| Crystal | Symmetry | Functional | K0 [GPa] |
|---|---|---|---|
| Hf₃Bi₂ | R3̄m | PBEsol | 86 |
| Tl3NbO4 | Imm2 | MACE-MPA-0 (machine-learned potential) | 22 |
| Au2CuAl | Cmmm | PET-OMat-S (machine-learned potential) | 129 |
| Zr₂TiNi | P4mm | MACE-MPA-0 (machine-learned potential) | 106 |
| Mg₄NiRh | Cmmm | HISS | 62 |
| BaMgOS | P63mc | HSE06 | 56 |
| ordered K₀.₅Na₀.₅TlBr₂ | P2/m | PBEsol | 19 |
| Nb2MoRh | Fm-3m | PBEsol | 236 |
| TaNb₃BC₃ | Cm | PBEsol | 295 |
| ScZnGaGe | Pmmm | MACE-MPA-0 (machine-learned potential) | 82 |
| Nb₄GaSi | I422 | PBEsol | 193 |
| Sc₂HfZn₆ | P6/mmm | PBEsol | 99 |
| LiCuSi4P6 | Cm | PBEsol | 86 |
| CaNiPdSi₂ | I4̄m2 | HSE12s | 113 |
| ordered LiBeP₀.₅Sb₀.₅ | P4mm | PBEsol | 53 |
| LaLu₃N₂Se₂F₂ | Cm | PBEsol | 72 |